According to LDA, Sc₂Se₂Te (space group Immm, orthorhombic) has a formation energy of -1.6 eV per atom.
According to PET-OMat-S (machine-learned potential), Sn3PbS3Se (space group Pmmm) has a formation energy of -0.5 eV per atom.
At the vdW-DF level, Ga₅AsSb₄ (space group Imm2, orthorhombic) (remark: doubtful: it includes the strain energy of another functional's geometry) shows a formation energy of -0.2 eV per atom.
At the LDA level, Zr₂N (space group Pnnm, orthorhombic) (remark: doubtful: it includes the strain energy of another functional's geometry) shows a formation energy of -1.6 eV per atom.
According to optB86b-vdW, ScHf₂N₂ (space group Immm, orthorhombic) (remark: doubtful: it includes the strain energy of another functional's geometry) has a formation energy of -1.6 eV per atom.
According to PET-MAD-S 1.6 (machine-learned potential), MgHf2C (space group P63/mmc) has a formation energy of -0.6 eV per atom.
At the GGA-PBEsol level, SrScAlTeSe₃ (space group Aem2, orthorhombic) shows a formation energy of -1.3 eV per atom.
At the PET-OMat-S (machine-learned potential) level, Zr4Sc2C3 (space group C2/m) shows a formation energy of -0.6 eV per atom.
At the HSE06+D3(BJ) level, Ta₄C₂Se₂TeS (space group Cm, monoclinic) shows a formation energy of -0.9 eV per atom.
According to LDA, CsCuCdSe₂ (space group Cmme, orthorhombic) (remark: doubtful: it includes the strain energy of another functional's geometry) has a formation energy of -0.6 eV per atom.
At the r²SCAN+D3(BJ)-ATM level, La₆BiAsO₁₂ (space group R3̄, rhombohedral) shows a formation energy of -3.0 eV per atom.
According to r²SCAN, La₂GeMoO₈ (space group I4̄, tetragonal) has a formation energy of -2.9 eV per atom.
According to AM05+SOC, SrMgZn3 (space group I-4m2) (remark: doubtful: it includes the strain energy of another functional's geometry) has a formation energy of -0.1 eV per atom.
At the GGA-PBEsol level, TiRhCuSi2 (space group I-4m2) shows a formation energy of -0.6 eV per atom.
At the PBEsol+D3(BJ) level, MgAgCl3 (space group R-3) (remark: doubtful: it includes the strain energy of another functional's geometry) shows a formation energy of -1.3 eV per atom.
According to MS2, CaMgPd₂Ge₂ (space group P3̄m1, trigonal) has a formation energy of -0.7 eV per atom.